At the GGA-PBEsol level, SrGa₂S₂Se₂ (No. 66) shows an average ε_∞ of 6.113 and a static refractive index n(0) averaged over directions of 2.472.